Q: What does DFT (r2SCAN) give for MgCoIn₄ [Pmma, #51]?
A: The mean Bader charge (Mg) is 1.45 e, the mean Bader charge (Co) is -0.79 e and the mean Bader charge (In) is -0.17 e.

Task: estimate the DFT (r2SCAN) result for Sr₂Ag₃Zn₄Al [P4̄m2, #115].
Answer: mean Bader charge (Sr) 1.40 e, mean Bader charge (Ag) -0.73 e, mean Bader charge (Zn) -0.27 e and mean Bader charge (Al) 0.49 e

Q: What does r²SCAN+rVV10 give for SrCoP [P4/nmm, #129]?
A: The mean Bader charge (Sr) is 1.08 e, the mean Bader charge (Co) is 0.07 e and the mean Bader charge (P) is -1.15 e.

Q: What does DFT (r2SCAN) give for Ta(PO₄)₂ [Pnma, #62]?
A: The mean Bader charge (Ta) is 3.17 e, the mean Bader charge (P) is 3.90 e and the mean Bader charge (O) is -1.37 e.

Task: estimate the DFT (r2SCAN) result for Lu₃IrO₇ [P2₁/m, #11].
Answer: mean Bader charge (Lu) 2.23 e, mean Bader charge (Ir) 2.06 e and mean Bader charge (O) -1.25 e

Q: What does DFT (r2SCAN) give for ScMg₂Pd₃ [Cmmm, #65]?
A: The mean Bader charge (Sc) is 1.61 e, the mean Bader charge (Mg) is 1.58 e and the mean Bader charge (Pd) is -1.59 e.

Task: estimate the r²SCAN+rVV10 result for Li₂Y₂PaSe₆ [C2/m, #12].
Answer: mean Bader charge (Li) 0.91 e, mean Bader charge (Y) 1.95 e, mean Bader charge (Pa) 2.10 e and mean Bader charge (Se) -1.30 e

Task: estimate the DFT (r2SCAN) result for AuGeTe [Pca2₁, #29].
Answer: mean Bader charge (Au) -0.46 e, mean Bader charge (Ge) 0.53 e and mean Bader charge (Te) -0.08 e

Q: What does r²SCAN+rVV10 give for C₆H₁₁Cl₅OZr [P1̄, #2]?
A: The mean Bader charge (Zr) is 2.47 e, the mean Bader charge (H) is 0.03 e, the mean Bader charge (C) is 0.19 e, the mean Bader charge (O) is -1.26 e and the mean Bader charge (Cl) is -0.53 e.

Task: estimate the r²SCAN+U result for SrMn3(PO4)3 [Imma].
Answer: mean Bader charge (Sr) 1.72 e, mean Bader charge (Mn) 1.72 e, mean Bader charge (P) 3.86 e and mean Bader charge (O) -1.54 e

Q: What does DFT (r2SCAN) give for MnRh₂Ir₈ [C2/m, #12]?
A: The mean Bader charge (Mn) is 1.00 e, the mean Bader charge (Rh) is 0.11 e and the mean Bader charge (Ir) is -0.15 e.

Q: What does r²SCAN+rVV10 give for C₁₁H₁₀N₂O₅S [P1̄, #2]?
A: The mean Bader charge (C) is 0.38 e, the mean Bader charge (H) is 0.09 e, the mean Bader charge (O) is -1.27 e, the mean Bader charge (N) is -1.31 e and the mean Bader charge (S) is 3.85 e.

Q: What does DFT (r2SCAN) give for Ti2IrPdAl2 [P-6m2]?
A: The mean Bader charge (Ti) is 1.23 e, the mean Bader charge (Ir) is -3.43 e, the mean Bader charge (Pd) is -2.19 e and the mean Bader charge (Al) is 1.58 e.

Q: What does DFT (r2SCAN) give for Pt₃Ga₅Ge [C2/c, #15]?
A: The mean Bader charge (Pt) is -1.33 e, the mean Bader charge (Ga) is 0.70 e and the mean Bader charge (Ge) is 0.48 e.

Q: What does DFT (r2SCAN) give for ScRuIn [Cmcm, #63]?
A: The mean Bader charge (Sc) is 1.45 e, the mean Bader charge (Ru) is -1.24 e and the mean Bader charge (In) is -0.20 e.

Task: estimate the DFT (r2SCAN) result for V3FeRh4 [Pmc21].
Answer: mean Bader charge (V) 1.13 e, mean Bader charge (Fe) 0.46 e and mean Bader charge (Rh) -0.96 e

Task: estimate the DFT (r2SCAN) result for FeCo₅ [P4/mmm, #123].
Answer: mean Bader charge (Fe) 0.19 e and mean Bader charge (Co) -0.04 e

Task: estimate the DFT (r2SCAN) result for LaIr₅P₂ [Immm, #71].
Answer: mean Bader charge (La) 1.66 e, mean Bader charge (Ir) -0.36 e and mean Bader charge (P) 0.07 e

Q: What does DFT (r2SCAN) give for Ti₂Mn₂C₃ [C2/m, #12]?
A: The mean Bader charge (Ti) is 1.70 e, the mean Bader charge (Mn) is 0.83 e and the mean Bader charge (C) is -1.69 e.

Task: estimate the DFT (r2SCAN) result for MgPd₂CuGa₂ [P3̄m1, #164].
Answer: mean Bader charge (Mg) 1.61 e, mean Bader charge (Pd) -1.01 e, mean Bader charge (Cu) -0.18 e and mean Bader charge (Ga) 0.29 e

Q: What does r²SCAN+rVV10 give for TaTe₂Br₆ [P1̄, #2]?
A: The mean Bader charge (Ta) is 2.30 e, the mean Bader charge (Te) is 0.34 e and the mean Bader charge (Br) is -0.50 e.

Q: What does DFT (r2SCAN) give for Ca₃AgSn [Cmcm, #63]?
A: The mean Bader charge (Ca) is 1.26 e, the mean Bader charge (Ag) is -1.65 e and the mean Bader charge (Sn) is -2.13 e.

Task: estimate the DFT (r2SCAN) result for Ho(IO₃)₃ [P2₁/c, #14].
Answer: mean Bader charge (Ho) 2.32 e, mean Bader charge (I) 2.73 e and mean Bader charge (O) -1.17 e

Task: estimate the r²SCAN+rVV10 result for Fr₂CuBrCl₆ [I4/mmm, #139].
Answer: mean Bader charge (Fr) 0.90 e, mean Bader charge (Cu) 0.99 e, mean Bader charge (Br) 0.26 e and mean Bader charge (Cl) -0.51 e